Calculated properties

With PET-OMat-S (machine-learned potential), we obtain for PtNiGe₂ (Pmc2₁, No. 26) (uniaxial strain ε = -0.5% along [100]) a cell volume per atom of 15.2 Å³ per atom.